r²SCAN, against HSE06's band edges run on rhodium orthovanadate (RhVO4) (space group Cmcm), silicon-on-vanadium substitution (Si(V)) finished: defect's acceptor level, above the valence-band top = 0.48 eV, defect's deepest level, from the nearer band edge = 0.48 eV
a hydrogen-like model (on r²SCAN+rVV10's band mass) run on Ga4AlAs5 (space group Cmc21), Zn on Ga's site (remark: a hydrogen-like estimate) finished: defect's acceptor level, above the valence-band top = 0.05 eV, defect's deepest level, from the nearer band edge = 0.05 eV
r²SCAN, against HSE06's band edges run on sodium lutetium sulfide (NaLuS2) (space group R-3m), phosphorus-on-sulfur substitution (P(S)) finished: defect's acceptor level, above the valence-band top = 1.32 eV, defect's deepest level, from the nearer band edge = 1.32 eV
r²SCAN, against HSE06's band edges run on antifluorite dilithium telluride (space group Fm-3m), hydrogen interstitial defect (H(i)) finished: defect's acceptor level, above the valence-band top = 1.51 eV, defect's deepest level, from the nearer band edge = 1.51 eV
r²SCAN, against HSE06's band edges run on CZSiS (Cu2ZnSiS4) (space group Pnma), phosphorus-on-sulfur substitution (P(S)) finished: defect's acceptor level, above the valence-band top = 0.51 eV, defect's deepest level, from the nearer band edge = 0.51 eV, peak of the defect's emission = 1.89 eV, defect's classical barrier to capture = 6.28 eV
r²SCAN+rVV10, against HSE06's band edges run on TaS2Cl2 (space group C2/m), interstitial H finished: defect's acceptor level, above the valence-band top = 0.95 eV, defect's deepest level, from the nearer band edge = 0.95 eV
r²SCAN+rVV10, against HSE06's band edges run on Mg2BiI (space group I-42d), hydrogen interstitial defect (H(i)) finished: defect's acceptor level, above the valence-band top = 0.90 eV, defect's deepest level, from the nearer band edge = 0.65 eV
a hydrogen-like model (on r²SCAN+rVV10's band mass) run on LiSr2Cu3Se4 (space group P21/m), copper vacancy (V(Cu)) (remark: a hydrogen-like estimate) finished: defect's acceptor level, above the valence-band top = 0.04 eV, defect's deepest level, from the nearer band edge = 0.04 eV
r²SCAN, against HSE06's band edges run on Pb2TeO5 (space group C2/c), thallium-on-lead substitution (Tl(Pb)) finished: defect's acceptor level, above the valence-band top = 1.21 eV, defect's deepest level, from the nearer band edge = 1.21 eV
r²SCAN, against HSE06's band edges run on chalcopyrite AgAlS2 (space group I-42d), Ag vacancy finished: defect's acceptor level, above the valence-band top = 0.47 eV, defect's deepest level, from the nearer band edge = 0.47 eV
r²SCAN+rVV10, against HSE06's band edges run on InGaS3 (space group Cmc21), phosphorus-on-sulfur substitution (P(S)) (remark: relaxed again to a b axis 8% shorter than its try's) finished: defect's acceptor level, above the valence-band top = 1.14 eV, defect's deepest level, from the nearer band edge = 1.14 eV